{"compound": "LaLuO3", "space_group": "C2/m", "system": "+1.5% uniaxial strain along [010]", "method": "DFT-PBE", "remark": "doubtful", "m_h* (harmonic average over directions) [m_0]": 2.529}
{"compound": "TaLaBa2O6", "space_group": "C2/m", "method": "DFT-r2SCAN", "remark": "doubtful", "m_h* (harmonic average over directions) [m_0]": 1.932}
{"compound": "TaCuO3", "space_group": "R-3c", "method": "PBE+U", "remark": "doubtful", "m_h* (harmonic average over directions) [m_0]": 2.631}
{"compound": "clinoenstatite-type MgGeO3", "method": "DFT-r2SCAN", "m_h* (harmonic average over directions) [m_0]": 2.012}
{"compound": "ZnSrOTe", "space_group": "Cmcm", "method": "DFT-PBEsol", "m_h* (harmonic average over directions) [m_0]": 0.321}
{"compound": "ZnCdMgSe3", "space_group": "P3m1", "method": "DFT-r2SCAN", "m_h* (harmonic average over directions) [m_0]": 0.381}
{"compound": "β-Si3N4", "method": "GFN1-xTB (tight binding)", "m_h* (harmonic average over directions) [m_0]": 1.674}
{"compound": "CuK2Sb", "space_group": "Cmcm", "system": "-1% biaxial strain in the (001) plane", "method": "DFT-PBE", "m_h* (harmonic average over directions) [m_0]": 1.286, "strain-induced change in total energy [meV per atom]": 0.745, "average in-plane stress (tensile positive) [GPa]": -0.324}
{"compound": "ordered PbS0.5Se0.5", "space_group": "P21/m", "method": "DFT-PBE", "remark": "doubtful", "m_h* (harmonic average over directions) [m_0]": 0.140}
{"compound": "GeSi2O6", "space_group": "C222", "system": "-1.5% biaxial strain in the (001) plane", "method": "DFT-PBE", "remark": "doubtful", "m_h* (harmonic average over directions) [m_0]": 2.564}
{"compound": "Sn3GeO8", "space_group": "C2/m", "system": "+3% biaxial strain in the (010) plane", "method": "DFT-PBEsol", "m_h* (harmonic average over directions) [m_0]": 1.496, "strain-induced change in total energy [meV per atom]": 16.96, "average in-plane stress (tensile positive) [GPa]": 7.780}
{"compound": "Ba2ZrTiO6", "space_group": "Fm-3m", "system": "at 5 GPa", "method": "DFT (LDA)", "m_h* (harmonic average over directions) [m_0]": 1.146}
{"compound": "Cd2SeSO8", "space_group": "Amm2", "system": "-0.8% biaxial strain in the (001) plane", "method": "PBE+D3(BJ)", "m_h* (harmonic average over directions) [m_0]": 1.666, "strain-induced change in total energy [meV per atom]": 0.790, "average in-plane stress (tensile positive) [GPa]": -1.104}
{"compound": "SnTiPb2O6", "space_group": "P4/mmm", "method": "DFT-PBE", "m_h* (harmonic average over directions) [m_0]": 0.462}
{"compound": "SnSi3C4", "space_group": "Cm", "method": "GFN1-xTB (tight binding)", "m_h* (harmonic average over directions) [m_0]": 1.251, "shear modulus (VRH average) [GPa]": 114.9, "VRH-averaged elastic modulus E [GPa]": 287.1, "polycrystalline Poisson's ratio ν (Hill average)": 0.250, "Vickers hardness (empirical model) [GPa]": 17.34}
{"compound": "Sr2OTe", "space_group": "R-3m", "method": "PBE+D3(BJ)", "m_h* (harmonic average over directions) [m_0]": 0.378}
{"compound": "Pb2SbNbO6", "space_group": "Amm2", "system": "+2.4% biaxial strain in the (001) plane", "method": "DFT-r2SCAN", "m_h* (harmonic average over directions) [m_0]": 0.470}
{"compound": "Zn7HgSe4S4", "space_group": "Pm", "method": "DFT-PBE", "m_h* (harmonic average over directions) [m_0]": 0.302}
{"compound": "ordered Ge2.5Si0.5N4", "space_group": "R-3m", "method": "PBE+D3(BJ)", "m_h* (harmonic average over directions) [m_0]": 0.778}
{"compound": "ordered WSe1.25Te0.75", "space_group": "P3m1", "method": "GLLB-SC", "m_h* (harmonic average over directions) [m_0]": 1.135}
{"compound": "Hf2ZrSiO8", "space_group": "Cm", "system": "at 10 GPa", "method": "DFT-PBE", "remark": "doubtful", "m_h* (harmonic average over directions) [m_0]": 2.622}
{"compound": "SnPb2Se2Te", "space_group": "P3m1", "system": "at 1.5 GPa", "method": "DFT-PBE", "remark": "doubtful: the gap is so narrow that the bands may be inverted", "m_h* (harmonic average over directions) [m_0]": 0.086}
{"compound": "InSc4LaN6", "space_group": "C2/m", "method": "DFT-r2SCAN", "m_h* (harmonic average over directions) [m_0]": 0.583}
{"compound": "Zn6S5Se", "space_group": "P3m1", "method": "GLLB-SC", "m_h* (harmonic average over directions) [m_0]": 0.463}